The band of the bend of SiH bonded to Ge and two Si (2 modes per cell) at the reacting site after the step SiHCl3(g) → SiCl3* + H* (at the two atoms of one dimer (bare Si and bare Ge)) on clean Si(001)-2×1 (2.4 nm² cell) was studied in r2SCAN+rVV10 (remark: the product may have lower forms), where its harmonic freq. (intensity-weighted avg.) equals 616 1/cm and its harmonic wavenumber with deuterium substituted for hydrogen equals 458 1/cm. A Zn atom (neighbours O at 1.93, 1.99 and 2.00 Å; H at 1.65 Å; nearest metal Zn at 2.84 Å; 1.65 Å from the defect) at an O vacancy holding one H (charge -1; as H on metal; the missing O was bonded to 1 In, 1 Ga and 2 Zn; nearest metals Zn at 1.9 Å, Zn at 2.0 Å, Ga at 2.0 Å, In at 2.2 Å and Zn at 2.8 Å) in non-crystalline In–Ga–Zn oxide with [In]:[Ga]:[Zn] = 1:3:6 was studied in LAK on r2SCAN geometries (remark: such values missed their lab check; a learned potential made the glass; it may ionize in a larger cell; metals trap two of the electrons, and in HSE06 such forms are almost never as stable as charge +1), where its C_Q(⁶⁷Zn) equals 17.8 MHz and its η (EFG) equals 0.37. The recoil ejection of GeCl from the surface of HCl/Ge(100) at a coverage of 3.1 HCl per nm² (starting from the clean p(2×2) buckled-dimer surface) (whole GeCl group kicked along the outward surface normal, 3 Ge–Ge bonds to the surface, group's Ge atom 2.03 Å below the topmost atom, 1.28 nm² cell, 0 K) was studied in r2SCAN molecular dynamics (remark: this method missed its lab check on differences between elements' cohesive energies; a weaker kick sends it skimming sideways, and might free it in the end; the threshold for a recoil of one of its atoms alone could be quite different), where its threshold recoil energy equals 6.69 eV and its threshold recoil energy divided by the unrelaxed removal energy equals 1.31. Within PBE0-D3(BJ)//ωB97X-D3(BJ), the gas-phase dissociative ionization e⁻ + AsMe2(NEt2) → AsMe(NEt2) + CH3⁺ + 2 e⁻ (remark: not checked against measurements) is found to have a thermochemical threshold E$_{th}$(0 K) of 12.49 eV.